compound  theory  remark  result
SiH3SiH2 adsorbed on Ru(10-11)  rev-vdW-DF2  some starts fell apart, so it may be short-lived  net Bader charge of the adsorbate 0.19 e; work function change upon adsorption at one adsorbate per 0.93 nm² -0.42 eV; highest harmonic vibrational frequency of the adsorbate 2171 cm-1
CCO/Mo(110)  rev-vdW-DF2  -  net Bader charge of the adsorbate -1.46 e; work function change upon adsorption at one adsorbate per 1.12 nm² 0.28 eV; highest harmonic vibrational frequency of the adsorbate 1521 cm-1